cubic Ti₃Sb | r2SCAN+D3(BJ) | formation energy -0.5 eV atom⁻¹
CuInSiSe4 (I-4) | hybrid DFT (HSE06) | calculated lowest direct band-gap energy E_dir 2.149 eV
15R-zinc monosulfide (R3m, no. 160), -3% uniaxial deformation along [11̄00] | DFT (r2SCAN) | energy difference ΔE with respect to the unstrained lattice 5.334 meV atom⁻¹ | uniaxial tensile stress (negative in compression) -2.866 GPa
Zn₂Co₂Ge (P3̄m1, no. 164) | DFT-PBEsol | electronic DOS in a window of about ±0.2 eV centered on the Fermi energy 0.616 states/eV per atom | Hill-averaged shear modulus G_H 61.88 GPa | VRH-averaged elastic modulus E 163.3 GPa | c11 255.9 GPa | c12 132.4 GPa | c13 76.81 GPa
Mg6SO3Se2 (P1) | DFT-PBEsol (remark: without LO-TO splitting) | highest optical phonon frequency at Γ 546 cm^-1
SnIn₅ (Cmmm, no. 65) | PET-OMAD-S (machine-learned potential) (remark: without LO-TO splitting) | highest optical phonon frequency at Γ 106 cm^-1
In₂PAs (I4̄2d, no. 122) | DFT (LDA) | bulk modulus 65 GPa
CdNaCs₂F₆ (Fm3̄m, no. 225), under 4 GPa pressure | DFT (LDA) (remark: doubtful: the average over energy may be far from the value at the Fermi level itself, and can even change the other way) | electronic DOS in a window of about ±0.2 eV centered on the Fermi energy 0.819 states/eV per atom